{"formula": "PdPr2BaO5", "sg": "P4/mbm", "xc": "r2SCAN", "formation energy per atom [eV/atom]": -2.85}
{"formula": "Bi4NiTb2", "sg": "P-4m2", "xc": "r2SCAN+rVV10", "formation energy per atom [eV/atom]": -0.65}